P4/nmm Bi2OS2(001) on Fm-3m CdF2(110) by r²SCAN+rVV10 → interface separation energy 0.56 J/m², shortest distance across the interface 2.71 Å, dipole potential step across the interface -0.12 eV